DFT results

When an O atom (bonded to 1 In and 2 Ga; 3.65 Å from the defect) at interstitial H (charge +1; as a hydroxyl; nearest metals In at 2.6 Å, In at 2.7 Å, Ga at 2.8 Å, In at 2.8 Å and Ga at 2.9 Å) in a-InGaO (In:Ga = 1:1) is calculated with HSE06 on r²SCAN geometries (remark: such values missed their lab check; a learned potential made the glass), the quadrupole coupling C_Q of ¹⁷O is 3.96 MHz. We ran r²SCAN on r²SCAN+rVV10 geometries on a surface Al atom (bonded to 6 Ru and Al, and to O of the adsorbate; 0.1 Å above the adsorbate-free surface's top heavy atom) beside intact adsorbed Ti(OMe)4 on bare, unpassivated (110) RuAl (at a coverage of 1.00/nm²) and found that its Bader charge of Al (ground state) is 2.00 e and its Bader charge of Al (with the core hole, counting its charge) is 0.79 e. When gaseous MoCpH(CO)2⁺ (doublet, cation of: dicarbonyl(cyclopentadienyl)hydridomolybdenum) is calculated with ωB97X-D3(BJ), the Hirshfeld spin population on the lone H on the central Mo is 0.01 and the Hirshfeld spin population on each carbonyl ligand is 0.05. When a vacant O lattice site in corundum (Al2O3) (defect charge +2, concentration 1e20 cm⁻³, carrier-phonon scattering not included) is calculated with PBEsol (partly with r²SCAN force constants) + T-matrix and Boltzmann transport (remark: the same calculation in r2SCAN missed its lab check on dopants that give free carriers; the defect's scattering is probably a little low; a lower structure may have been missed; this charge state may not be the stable one), the mean phonon-defect scattering rate (2 THz) is 1.3 ns⁻¹, the mean phonon-defect scattering rate (3 THz) is 6.6 ns⁻¹, the mean phonon-defect scattering rate (4 THz) is 21 ns⁻¹, the mean phonon-defect scattering rate (6 THz) is 100 ns⁻¹, the mean phonon-defect scattering rate (8 THz) is 130 ns⁻¹ and the mean phonon-defect scattering rate (12 THz) is 160 ns⁻¹. We ran DFT (PBEsol) on perovskite CaTiO3 with 3 Zr for Ti in 8 formula units (one quasi-random cell, stress-free, space group P1, pseudocubic axes a ≤ b ≤ c) (remark: not checked against measurements; includes local shifts around the defects) and found that its mean polar displacement of Ti along a is 0.065 Å, its mean polar displacement of Ti along b is 0.021 Å and its mean polar displacement of Ti along c is 0.042 Å. When AlBr2I(ads) on Al3Ta(110) with Al termination is calculated with optB88-vdW//rev-vdW-DF2 (remark: the same calculation in rev-vdW-DF2 missed its lab check), the adsorption energy (negative if bound) is -2.48 eV and the formation energy (against Al(s), HBr(g), HI(g) and H2(g)) is -5.63 eV. When the reaction HfCl4 → HfCl3* + Cl* at a full inhibitor layer of 2,2,6,6-tetramethyl-3,5-heptanedione (enol) (bound by Hthd → C11H19O2* + ½ H2; 1.3 per nm²) on clean (111) facet of Cu (1.48 nm² surface unit cell) is calculated with rev-vdW-DF2//r²SCAN+rVV10 (remark: not checked against measurements; an unconfirmed saddle; includes a rearrangement of the surface; the inhibitors move aside, over an unknown barrier), the transition-state energy (relative to the separated reactants) is -2.22 eV and the shift of the transition-state energy by the inhibitor (inhibited less uninhibited surface, each at its best site) is -1.58 eV. When a bilayer of GaSe-type In2SSe (Se-In-In-S from the bottom) on InSe in AbbA AbbA stacking (sites lettered from the bottom, anions in capitals, strained to a common lattice) is calculated with r²SCAN+rVV10 (remark: not checked against measurements), the energy relative to AbbA BccB stacking is 81.85 meV per unit cell, the interlayer spacing between the facing atomic planes is 3.871 Å and the electrostatic potential step (vacuum above minus below) is -174.2 mV.